monoclinic HfO2 (space group P21/c), Na on Hf's site, net spin 2 μB at charge +1 and 1 μB at charge 0; r²SCAN + one-dimensional multiphonon theory with HSE06 coupling (remark: the same atoms are lower as another defect; one charge would lose its carrier to a band; the host also self-traps holes; from an extrapolated curve; near or past the s-wave limit, so it only shows fast capture; such values missed their lab check badly, and real capture can be far faster); direct multiphonon capture cross-section at 300 K (hole capture at charge 0) 3.4e-18 cm²